DD-PBE0 on HSE06 geometries gives a Zr interstitial in diamond cubic Si (charge 0, spin 1, about C3v symmetry, nucleus: Si with 4 Si at 2.35 to 2.36 Å, 5.96 Å from the atom with the most spin, mean of 6 alike) (remark: the ground state is unsure; not fully relaxed; the isotropic part lacks core polarization) a ²⁹Si a_iso of -6.48 MHz and a ²⁹Si anisotropic hyperfine parameter b (with A∥ = a + 2b) of -0.42 MHz.

HSE06 predicts that a substitutional Mg impurity at the Si site complexed with a missing C atom in 4H-SiC (4H polytype, charge +1, spin 1/2, on the hexagonal site of Si and the quasi-cubic site of C, about C1 symmetry, nucleus: Si with 4 C at 1.86 to 1.89 Å, 1.86 Å from the atom with the most spin) (remark: the isotropic part lacks core polarization) has a ²⁹Si a_iso of 26.6 MHz and a ²⁹Si anisotropic hyperfine parameter b (with A∥ = a + 2b) of -0.35 MHz.